[r2SCAN] (010)-oriented Pt₃Si surface (C2/m), 11.7 Å film: mean density of states in a window of roughly ±0.2 eV centred on EF = 0.459 states/eV per atom
[LDA] MgCO₃ (P321), Vac_O⁰ (site 2 of 2), 45-atom cell, from the pure elements (remark: doubtful: it includes the strain energy of another functional's geometry): formation energy E_f = 5.6 eV
[HSE06+D3(BJ)] Hf₂SnS₅Se (Cm), 2D sheet, 2 layers: calculated band gap Eg = 1.5 eV
[rVV10] VMo2TaS8 (Pmm2): mean density of states in a window of roughly ±0.4 eV centred on EF = 0.550 states/eV per atom
[HSE06] Mo₁₂Ir₂PtAl (Pmm2): mean density of states in a window of roughly ±0.4 eV centred on EF = 0.697 states/eV per atom
[SG4] (010)-oriented Rh₂B surface (Pnma), 7.5 Å film: E_vac − EF = 4.8 eV
[MACE-MPA-0+D3(BJ) (machine-learned potential)] TeAsI (P2₁/m): frequency of the lowest Γ-point optical mode (negative values denote imaginary frequencies) = 51.78 cm⁻¹
[mBEEF] (010)-oriented ordered PbS₀.₂Se₀.₆Te₀.₂ surface (Cm), 8.7 Å film (remark: doubtful: it includes the strain energy of another functional's geometry): surface energy = 0.2 J/m²
[MS1] YPd2Si (P63/mmc), neutral Y interstitial, 32-atom cell: mean density of states in a window of roughly ±0.4 eV centred on EF = 0.463 states/eV per atom
[LDA] (10-10)-oriented Pd₂Ag₇ surface (P-31m), 12.8 Å film: E_vac − EF = 4.6 eV
[v2-sregTM] (110)-oriented MgZr₂Rh surface (P4mm), 6.8 Å film: E_vac − EF = 3.9 eV
[rVV10] PdNb₂Se₆ (C2/m): formation energy = -0.7 eV per atom